Calculated properties

m-hafnium dioxide, nearest-neighbor H_i–V_O pair, on the O site with 3 Hf neighbours at a mean 2.08 Å, net spin 0 μB at charge +3 and 1 μB at charge +2 by HSE (remark: one charge is never the lowest (negative U); the pair isn't bound at some charges) → generalised configuration coordinate offset ΔQ between the +3 and +2 charge states 3.69 amu^½ Å, largest atomic displacement between the +3 and +2 charge states 0.23 angstrom
a-SiO2 (4.1 OH/nm²), band of the wag of CH2 bonded to C and N (mixed with the umbrella of CH3 bonded to C; 2 modes per cell) at the reacting site before the step (O)2Hf(NEtMe)2* + H2O → (O)2Hf(NEtMe)(OH)* + HNEtMe (earlier: Hf(NEtMe)4 binds at O-H and loses NEtMe as HNEtMe, then the grafted group loses NEtMe as HNEtMe to another O-H), 1.5 nm² cell by GGA-PBEsol (remark: not checked against measurements; one small patch, and a learned potential made the glass) → infrared intensity per cell for polarization perpendicular to the surface 2.4 km/mol